Relaxed structures from a DFT study of these cases:
- the sublimation In2(C7H16NO)2(tBu)4(s) → In2(C7H16NO)2(tBu)4(g) (C7H16NO has SMILES CC(C)(C)NCCC[O-]); molecular crystal, hypothetical packing copied from the Ga analogue, an ordered model of a disordered crystal
- the sublimation 1/2 In2(C7H16NO)2(tBu)4(s) → InC15H34NO(g) (C7H16NO has SMILES CC(C)(C)NCCC[O-]); molecular crystal, hypothetical packing copied from the Ga analogue, an ordered model of a disordered crystal
- solid In2(C7H16NO)2(tBu)4 (C7H16NO has SMILES CC(C)(C)NCCC[O-]); molecular crystal, hypothetical packing copied from the Ga analogue, an ordered model of a disordered crystal
- gaseous In2(C7H16NO)2(tBu)4 (C7H16NO has SMILES CC(C)(C)NCCC[O-]); hypothetical packing copied from the Ga analogue, an ordered model of a disordered crystal
- gaseous InC15H34NO, the monomer of In2(C7H16NO)2(tBu)4 (C7H16NO has SMILES CC(C)(C)NCCC[O-]); hypothetical packing copied from the Ga analogue, an ordered model of a disordered crystal

They can include metastable forms, forms that only their symmetry keeps from distorting, and reference structures, such as a clean host or a free molecule. Many lattices were held, and may come from another functional.

The crystal (InC15H34NO), relaxed in rev-vdW-DF2 with the lattice free:
{"group": "C2/c", "cell": {"a": 24.536, "b": 11.388, "c": 27.426, "beta": 108.34}, "sites": [["C", "8f", 0.006, 0.4759, 0.6174], ["C", "8f", 0.0382, 0.412, 0.1397], ["C", "8f", 0.0503, 0.1609, 0.3261], ["C", "8f", 0.0524, 0.1809, 0.8147], ["C", "8f", 0.065, 0.0466, 0.1038], ["C", "8f", 0.0695, 0.2487, 0.9819], ["C", "8f", 0.0785, 0.185, 0.4861], ["C", "8f", 0.0791, 0.3963, 0.5102], ["C", "8f", 0.0909, 0.3536, 0.7795], ["C", "8f", 0.0948, 0.3271, 0.2924], ["C", "8f", 0.1009, 0.4096, 0.1411], ["C", "8f", 0.1009, 0.2463, 0.3382], ["C", "8f", 0.1017, 0.0524, 0.1995], ["C", "8f", 0.103, 0.1373, 0.6538], ["C", "8f", 0.1039, 0.2632, 0.8226], ["C", "8f", 0.108, 0.3035, 0.4865], ["C", "8f", 0.1101, 0.0031, 0.6516], ["C", "8f", 0.1272, 0.2481, 0.9714], ["C", "8f", 0.1433, 0.1215, 0.9629], ["C", "8f", 0.1567, 0.191, 0.8237], ["C", "8f", 0.1572, 0.1774, 0.3507], ["C", "8f", 0.1719, 0.2945, 0.5172], ["C", "8f", 0.174, 0.3012, 0.0168], ["C", "8f", 0.191, 0.0245, 0.6145], ["C", "8f", 0.1963, 0.4985, 0.1879], ["C", "8f", 0.2144, 0.4864, 0.1395], ["C", "8f", 0.2198, 0.3859, 0.715], ["C", "8f", 0.2201, 0.3947, 0.2246], ["C", "8f", 0.2268, 0.4696, 0.4228], ["C", "8f", 0.2497, 0.4767, 0.882], ["H", "8f", 0.0087, 0.2068, 0.316], ["H", "8f", 0.01, 0.4598, 0.5788], ["H", "8f", 0.0125, 0.2296, 0.8113], ["H", "8f", 0.0161, 0.3364, 0.1162], ["H", "8f", 0.0214, 0.0249, 0.1044], ["H", "8f", 0.0257, 0.3998, 0.6417], ["H", "8f", 0.0323, 0.1881, 0.4642], ["H", "8f", 0.0326, 0.4027, 0.4898], ["H", "8f", 0.0346, 0.2094, 0.9502], ["H", "8f", 0.0355, 0.3982, 0.1789], ["H", "8f", 0.0449, 0.1302, 0.7786], ["H", "8f", 0.0496, 0.105, 0.2927], ["H", "8f", 0.0529, 0.4072, 0.7777], ["H", "8f", 0.0529, 0.1015, 0.3585], ["H", "8f", 0.0546, 0.3782, 0.2822], ["H", "8f", 0.0558, 0.3379, 0.9885], ["H", "8f", 0.059, 0.0311, 0.2024], ["H", "8f", 0.0592, 0.1163, 0.846], ["H", "8f", 0.06, 0.1589, 0.6559], ["H", "8f", 0.0691, 0.1429, 0.1027], ["H", "8f", 0.0694, 0.0102, 0.068], ["H", "8f", 0.0728, 0.1965, 0.017], ["H", "8f", 0.0817, 0.159, 0.526], ["H", "8f", 0.0826, 0.3092, 0.7418], ["H", "8f", 0.0843, 0.3734, 0.5508], ["H", "8f", 0.0945, 0.2747, 0.2581], ["H", "8f", 0.0979, 0.4842, 0.5102], ["H", "8f", 0.0982, 0.1143, 0.4699], ["H", "8f", 0.1027, 0.419, 0.1015], ["H", "8f", 0.106, 0.1486, 0.1984], ["H", "8f", 0.1075, 0.1818, 0.6196], ["H", "8f", 0.1102, 0.0785, 0.9309], ["H", "8f", 0.1189, 0.3214, 0.1546], ["H", "8f", 0.1209, 0.4862, 0.7049], ["H", "8f", 0.1274, 0.4139, 0.7843], ["H", "8f", 0.1307, 0.3898, 0.3], ["H", "8f", 0.1341, 0.0197, 0.2347], ["H", "8f", 0.135, 0.175, 0.6879], ["H", "8f", 0.1477, 0.0685, 0.9979], ["H", "8f", 0.1488, 0.144, 0.7866], ["H", "8f", 0.1568, 0.1209, 0.3176], ["H", "8f", 0.1611, 0.0093, 0.5754], ["H", "8f", 0.164, 0.119, 0.3842], ["H", "8f", 0.1652, 0.3933, 0.0241], ["H", "8f", 0.1668, 0.1238, 0.8542], ["H", "8f", 0.1772, 0.2707, 0.5577], ["H", "8f", 0.1773, 0.2509, 0.0525], ["H", "8f", 0.1845, 0.1156, 0.9548], ["H", "8f", 0.1934, 0.4453, 0.6115], ["H", "8f", 0.1939, 0.2262, 0.5017], ["H", "8f", 0.1945, 0.1216, 0.6196], ["H", "8f", 0.1947, 0.3783, 0.5178], ["H", "8f", 0.1951, 0.2353, 0.3583], ["H", "8f", 0.1953, 0.2455, 0.8293], ["H", "8f", 0.1964, 0.0221, 0.1875], ["H", "8f", 0.203, 0.3997, 0.1214], ["H", "8f", 0.2041, 0.3096, 0.2065], ["H", "8f", 0.205, 0.3711, 0.7486], ["H", "8f", 0.2051, 0.3114, 0.6885], ["H", "8f", 0.2075, 0.4028, 0.2597], ["H", "8f", 0.2165, 0.2987, 0.0112], ["H", "8f", 0.2191, 0.497, 0.8437], ["H", "8f", 0.2326, 0.1086, 0.7639], ["H", "8f", 0.2328, 0.1141, 0.2715], ["H", "8f", 0.234, 0.3734, 0.4239], ["H", "8f", 0.2388, 0.0031, 0.8507], ["H", "8f", 0.2482, 0.1201, 0.1142], ["H", "8f", 0.2483, 0.0037, 0.0388], ["In", "8f", 0.1029, 0.352, 0.4068], ["In", "8f", 0.1174, 0.3461, 0.8988], ["N", "8f", 0.1329, 0.4939, 0.6724], ["N", "8f", 0.1681, 0.0336, 0.1513], ["O", "8f", 0.0529, 0.4857, 0.8852], ["O", "8f", 0.1671, 0.4911, 0.4131]]}

A free molecule (30 C, 68 H, 2 In, 2 N and 2 O atoms), relaxed in rev-vdW-DF2:
104
pbc="F F F"
H 0.481 3.878 -4.065
H -4.226 -2.465 2.571
H 1.274 6.357 -3.983
H 2.943 5.89 -3.56
H 2.626 6.775 -5.066
H 4.132 4.068 -4.908
H 3.772 4.9 -6.433
H 3.251 3.205 -6.2
H 0.074 5.217 -5.933
H 1.431 5.655 -6.998
H 0.912 3.946 -6.865
H -2.637 -5.625 2.694
H -3.627 -6.346 3.997
H -2.364 -5.168 4.398
H -4.086 -3.694 5.602
H -5.357 -4.881 5.234
H -5.565 -3.179 4.746
H -5.988 -3.949 2.342
H -5.761 -5.641 2.845
H -4.776 -4.965 1.512
H -3.024 -0.039 -2.845
H -1.636 0.967 -2.363
H -2.509 0.013 -1.137
H -2.372 -2.545 -1.15
H -1.363 -3.382 -2.362
H -2.86 -2.559 -2.861
H -1.598 -1.207 -4.585
H -0.187 -0.226 -4.131
H -0.074 -2.006 -4.129
H 1.026 -4.262 -0.131
H 1.869 -3.266 1.08
H 2.784 -4.435 0.096
H 3.48 -1.375 0.295
H 3.774 -1.143 -1.444
H 4.373 -2.609 -0.63
H 2.545 -2.577 -3.172
H 1.428 -3.859 -2.64
H 3.179 -4.034 -2.369
H 1.025 0.87 4.923
H 1.852 2.321 4.303
H 2.785 1.047 5.125
H 3.185 -1.198 4.002
H 2.494 -1.544 2.397
H 1.426 -1.41 3.816
H 4.349 0.854 3.119
H 3.691 0.585 1.484
H 3.439 2.147 2.302
H -2.775 3.233 0.695
H -2.635 1.467 0.898
H -1.66 2.296 -0.336
H -0.795 2.94 3.883
H -2.127 1.856 3.408
H -2.268 3.609 3.139
H 0.258 3.844 0.347
H 0.626 4.11 2.074
H -0.869 4.769 1.368
H 2.35 4.083 -2.4
H 3.127 2.805 -3.361
H -1.788 -3.112 4.087
H -2.979 -1.898 4.597
H 3.022 1.222 -1.341
H 2.281 2.54 -0.408
H -0.159 -2.582 2.25
H -1.553 -2.615 1.139
H 1.145 1.321 -2.998
H 0.359 2.59 -2.035
H -1.196 -0.708 3.52
H -2.561 -0.672 2.382
N 1.441 3.607 -4.304
N -3.505 -3.12 2.891
O 1.254 0.741 -0.351
O -0.338 -0.938 0.965
C 2.232 5.997 -4.393
C 3.378 4.178 -5.702
C 1.056 4.884 -6.308
C -3.134 -5.424 3.655
C -4.83 -3.994 4.847
C -5.236 -4.743 2.487
C -2.139 0.006 -2.175
C -1.984 -2.488 -2.181
C -0.732 -1.154 -3.892
C 1.953 -3.698 0.07
C 3.525 -1.894 -0.675
C 2.342 -3.304 -2.369
C 1.942 1.229 4.426
C 2.324 -0.988 3.332
C 3.48 1.055 2.458
C -2.06 2.383 0.687
C -1.56 2.754 3.112
C -0.185 3.895 1.357
C 2.146 3.227 -3.083
C -2.533 -2.392 3.706
C 2.048 1.679 -1.067
C -0.937 -1.95 1.771
C 1.343 2.175 -2.324
C -1.818 -1.341 2.856
C 2.034 4.668 -5.147
C -4.166 -4.3 3.491
C -1.224 -1.183 -2.444
C 2.229 -2.636 -0.996
C 2.198 0.515 3.096
C -0.956 2.62 1.712
In 0.513 -1.21 -1.047
In 0.51 0.943 1.706

A free molecule (30 C, 68 H, 2 In, 2 N and 2 O atoms), relaxed in rev-vdW-DF2:
104
pbc="F F F"
H -2.477 3.115 -3.458
H 4.207 -3.152 2.13
H -3.628 4.812 -1.629
H -3.388 5.228 -3.349
H -4.992 5.435 -2.604
H -4.425 3.757 -5.168
H -6.027 3.986 -4.42
H -5.416 2.343 -4.718
H -6.354 3.402 -1.934
H -5.748 1.76 -2.225
H -4.974 2.779 -0.982
H 3.834 -2.718 5.648
H 2.887 -4.201 5.961
H 2.1 -2.792 5.224
H 2.013 -5.585 3.971
H 2.534 -5.167 2.319
H 1.353 -4.14 3.179
H 4.984 -5.172 3.018
H 4.466 -5.667 4.648
H 5.502 -4.222 4.438
H 3.804 1.027 -1.28
H 3.594 2.773 -1.592
H 4.26 1.715 -2.858
H 1.79 3.563 -3.265
H 0.754 2.37 -4.09
H 2.481 2.481 -4.499
H 1.075 -0.151 -3.619
H 2.803 0.01 -4.026
H 2.316 -0.681 -2.457
H 1.737 3.871 1.214
H 0.62 2.85 2.154
H 0.284 4.587 1.953
H -1.744 2.313 1.203
H -2.236 3.02 -0.361
H -2.016 4.068 1.069
H -0.622 4.465 -1.7
H 0.999 4.838 -1.055
H -0.45 5.524 -0.279
H -0.393 -2.657 3.648
H -1.795 -3.222 2.705
H -2.041 -2.224 4.16
H 0.226 -0.19 3.688
H -1.434 0.251 4.156
H -0.686 0.994 2.72
H -3.416 -0.561 2.845
H -2.77 0.198 1.369
H -3.209 -1.529 1.366
H 0.229 -4.614 1.1
H 0.104 -5.352 -0.515
H -1.246 -4.387 0.129
H 0.288 -2.139 -2.488
H -1.206 -2.956 -1.974
H 0.155 -3.916 -2.605
H 2.433 -3.524 0.35
H 2.474 -2.467 -1.084
H 2.256 -4.226 -1.277
H -3.282 1.163 -4.601
H -4.109 0.696 -3.104
H 2.495 -1.295 3.643
H 1.897 -2.171 2.217
H -2.655 0.895 -1.01
H -2.591 -0.84 -1.421
H 2.042 0.845 2.435
H 3.099 1.311 1.084
H -1.093 1.167 -3.153
H -1.755 -0.406 -3.619
H 3.78 -1.131 0.853
H 4.329 -0.29 2.319
N -3.207 2.583 -2.973
N 3.813 -2.784 3.001
O -0.768 0.01 -0.919
O 1.484 0.141 0.543
C -4.098 4.794 -2.624
C -5.121 3.359 -4.411
C -5.441 2.788 -1.978
C 3.038 -3.369 5.257
C 2.264 -4.747 3.302
C 4.669 -4.796 4.006
C 3.509 1.769 -2.041
C 1.757 2.535 -3.659
C 2.065 0.092 -3.2
C 0.673 3.684 1.436
C -1.613 3.18 0.535
C -0.044 4.616 -0.773
C -1.389 -2.369 3.273
C -0.771 0.053 3.287
C -2.753 -0.725 1.969
C -0.146 -4.447 0.078
C -0.105 -3.034 -1.983
C 1.988 -3.353 -0.645
C -3.216 1.214 -3.494
C 2.823 -1.762 2.698
C -2.052 0.124 -1.525
C 2.497 0.476 1.492
C -1.958 0.49 -3.008
C 3.435 -0.686 1.805
C -4.467 3.359 -3.017
C 3.424 -3.912 3.876
C 2.108 1.492 -2.596
C -0.148 3.416 0.173
C -1.343 -1.084 2.443
C 0.469 -3.206 -0.576
In 0.693 1.636 -0.88
In -0.088 -1.409 0.625

A free molecule (15 C, 34 H, 1 In, 1 N and 1 O atoms), relaxed in rev-vdW-DF2:
52
pbc="F F F"
H 2.218 2.392 1.51
H 2.441 3.545 3.863
H 1.582 2.218 4.69
H 3.27 2.58 5.112
H 2.236 -0.212 4.215
H 3.936 0.14 4.584
H 3.496 -0.566 3
H 4.338 3.023 2.225
H 5.146 2.064 3.489
H 4.782 1.325 1.901
H -4.989 0.632 -3.631
H -4.446 0.762 -1.935
H -4.775 -0.838 -2.653
H -3.171 -1.806 -4.418
H -1.769 -0.854 -4.969
H -3.418 -0.348 -5.408
H -3.009 1.978 -4.414
H -2.428 2.141 -2.733
H -1.347 1.497 -4
H -0.96 -3.538 -2.968
H -1.934 -3.928 -1.526
H -0.272 -4.542 -1.669
H -1.327 -2.866 0.765
H 0.107 -1.813 0.892
H 0.304 -3.551 0.569
H 1.487 -1.238 -1.193
H 1.061 -1.956 -2.771
H 1.715 -2.978 -1.471
H -1.542 -0.203 1.614
H -1.994 1.516 1.648
H 0.228 1.883 2.916
H 0.687 0.181 2.704
H 0.506 0.411 0.235
H 0.059 2.12 0.399
O -2.13 0.657 -0.207
N 2.155 1.499 2.01
In -1.697 -0.716 -1.671
C 2.553 2.529 4.276
C 3.183 0.143 3.781
C 4.411 2.017 2.671
C -4.353 0.161 -2.852
C -2.803 -0.782 -4.593
C -2.385 1.502 -3.629
C -0.921 -3.666 -1.874
C -0.327 -2.666 0.347
C 1.043 -2.121 -1.681
C -1.472 0.748 1.041
C 0.746 1.176 2.23
C 0 1.136 0.9
C 3.046 1.553 3.19
C -2.907 0.092 -3.345
C -0.362 -2.432 -1.162

A free molecule (15 C, 34 H, 1 In, 1 N and 1 O atoms), relaxed in rev-vdW-DF2:
52
pbc="F F F"
H -0.753 1.607 1.097
H -0.892 0.879 -2.502
H -2.479 1.654 -2.718
H -1.042 2.656 -2.424
H -3.589 0.359 -0.883
H -2.78 0.176 0.691
H -2.075 -0.571 -0.77
H -2.098 3.754 -0.333
H -3.584 2.869 -0.732
H -2.874 2.71 0.892
H 0.495 -2.925 3.643
H 1.663 -1.754 2.965
H 1.238 -3.228 2.054
H -1.071 -3.45 0.978
H -2.301 -2.183 1.204
H -1.807 -3.197 2.579
H -1.198 -1.129 3.971
H -0.082 0.092 3.302
H -1.735 -0.092 2.636
H 1.932 -3.298 -0.713
H 3.198 -2.042 -0.693
H 2.813 -2.9 -2.209
H 2.831 0.167 -1.944
H 1.295 0.485 -2.79
H 2.417 -0.742 -3.419
H -0.296 -2.863 -1.893
H 0.603 -2.507 -3.389
H -0.577 -1.335 -2.762
H 3.083 1.569 -0.048
H 3.37 1.954 1.665
H -0.034 3.523 -0.394
H 0.978 2.285 -1.168
H 1.034 2.838 1.858
H 2.045 3.702 0.681
O 2.072 0.397 1.369
N -0.52 1.503 0.1
In 0.608 -0.653 0.317
C -1.531 1.706 -2.162
C -2.608 0.315 -0.387
C -2.634 2.805 -0.18
C 0.836 -2.434 2.706
C -1.433 -2.674 1.673
C -0.862 -0.64 3.032
C 2.371 -2.464 -1.288
C 1.998 -0.308 -2.486
C 0.2 -2.056 -2.457
C 2.584 1.629 0.95
C 0.481 2.56 -0.223
C 1.531 2.742 0.873
C -1.817 1.596 -0.663
C -0.332 -1.686 2.052
C 1.327 -1.403 -1.658
